Simulation summary

| formula | space group | system | functional | remark | result |
|---|---|---|---|---|---|
| triclinic Cs$_2$NaLi$_2$Br$_5$ | P1 | P1-type ordering | CAM-B3LYP | doubtful: it includes the strain energy of another functional's geometry | energy relative to the ordered C2/m structure 3.111 meV atom⁻¹ |
| Hf4InGaN2 | P-6m2 | - | HSE06 hybrid DFT | - | DOS within ~0.2 eV of E$_F$ 0.231 states/eV per atom |
| orthorhombic TaCo | Pnma | - | LDA (VWN) | - | calculated bandgap energy 0.00 eV |
| hexagonal RbCaCO$_3$F | P$\bar{6}$m2 | - | DFT-LDA | doubtful: it includes the strain energy of another functional's geometry | formation enthalpy -2.64 eV/atom |
| orthorhombic CoPd$_4$NiSn$_2$ | Amm2 | - | MACE-MPA-0 (machine-learned potential) | - | min. optical phonon freq. at Γ (imag. as negative) 41.98 cm-1 |
| V5Ir | Cmmm | - | PET-OMAD-S (machine-learned potential) | - | min. optical phonon freq. at Γ (imag. as negative) 142.5 cm-1 |
| Ag4Cu3Al | I4/mmm | +3.6% uniaxial strain along [001], other dimensions held | r2SCAN meta-GGA | - | DOS within ~0.2 eV of E$_F$ 0.281 states/eV per atom; elastic strain energy 8.076 meV atom⁻¹; σ (uniaxial, tension positive) 4.617 GPa |
| cubic CaH$_2$ | Fm$\bar{3}$m | (001) biaxial strain, ε = +0.5% | r2SCAN meta-GGA | - | calculated smallest direct gap 3.441 eV |